First-principles data

crystal & space group & system & functional & result \\
\hline
AgAlTeSe & Pm & - & MS1 & electronic density of states near the Fermi level (within about 0.4 eV) 0.065 states/eV per atom; ΔE_mix vs. Pmn21 AgAlTe₂ and Pmn21 AgAlSe₂ 15.65 meV per atom \\
Au₅Cr & Cmmm, No. 65 & (001) biaxial strain, ε = -2.25% & DFT-LDA & electronic density of states near the Fermi level (within about 0.4 eV) 0.468 states/eV per atom; highest spin magnetic moment among all atomic sites 3.549 μB \\